DFT results

Within r2SCAN+rVV10, the reaction Hf(MeCp)2Me2 → Hf(MeCp)2Me* + Me* (Hf(MeCp)2Me2 = dimethylbis(methylcyclopentadienyl)hafnium) on bare TiN(100) surface (1.78 nm² supercell) (remark: this method missed its lab check on barriers; from a constrained structure, not a true saddle; its electronic state is in doubt) is found to have an activation barrier relative to the adsorbed state of 1.13 eV and a transition-state energy referenced to the reactants at infinite separation of -0.10 eV. The reaction O-H* + SiHCl3 → O-SiHCl2* + HCl on amorphous SiO2 with 4.1 OH/nm² (in-plane cell area 1.45 nm², pressure of the gas 10 Pa) was studied in transition-state theory on ωB97M-V//r2SCAN+rVV10 (remark: r2SCAN+rVV10 missed its lab check on sticking probabilities; a lower path may exist; one patch of a glass that a learned potential made; the adsorbed and transition states count from slightly different forms of the surface; the reference surface relaxed to a lower form; the slab has a lower form), where its log₁₀ of the net reaction rate per surface site (s⁻¹) at 150 °C, side reactions ignored equals -4.5. The reaction O-H* + HfCl4 → O-HfCl3* + HCl at a full inhibitor layer of benzotriazole (bound by benzotriazole + OH* → C6H4N3* + H2O; 4.2 per nm²) on amorphous HfO2 with 6.7 OH per nm² (1.19 nm² cell) was studied in r2SCAN+rVV10 (remark: one patch of a glass that a learned potential made), where its transition-state H–Cl distance (reacting atoms) equals 1.37 Å. The reaction [C6H13S]* + Ru(tmm)(CO)3 → [C6H13S]Ru(tmm)(CO)2* + CO (Ru(tmm)(CO)3 = tricarbonyl(trimethylenemethane)ruthenium) at a full inhibitor layer of hexanethiol (bound by HexSH → C6H13S* + ½ H2; 6.1 per nm²) on pristine Cu(111) (in-plane cell area 1.48 nm², pressure of the gas 10 Pa) was studied in transition-state theory on rev-vdW-DF2//r2SCAN+rVV10 (remark: not checked against measurements; a structure isn't fully relaxed; from a constrained structure, not a true saddle; its electronic state is in doubt; with estimated vibrations), where its base-10 logarithm of the unimolecular rate constant from the adsorbed state in s⁻¹ at 250 °C equals -79.4. The reaction C4H11O3Si* + H2O → Si(nBu)(OH)3 + OH* at a full inhibitor layer of butyltrihydroxysilane (bound by Si(nBu)(OH)3 → SiC4H11O3* + ½ H2; 5.1 per nm²) on pristine Ru(0001) (1.57 nm² supercell) was studied in rev-vdW-DF2//r2SCAN+rVV10 (remark: r2SCAN+rVV10 missed its lab check on layers' densities and losses), where its net reaction energy with reactants and products at infinite separation equals 0.92 eV. Within transition-state theory on r2SCAN+rVV10, the reaction [C4H9S]* + Zr(NMe2)4 → NMe2* + [C4H9S]Zr(NMe2)3 (Zr(NMe2)4 = tetrakis(dimethylamido)zirconium) at a full inhibitor layer of butanethiol (bound by BuSH → C4H9S* + ½ H2; 6.1 per nm²) on pristine W(110) (in-plane cell area 1.48 nm², pressure of the gas 10 Pa) (remark: not checked against measurements; an inhibitor lifts off the surface, over an unknown barrier; from a constrained structure, not a true saddle; with estimated vibrations) is found to have a log10 of the attempt frequency for reaction from the adsorbed state in s⁻¹ at 250 °C of 8.0 and a base-10 logarithm of the unimolecular rate constant from the adsorbed state in s⁻¹ at 250 °C of -67.0.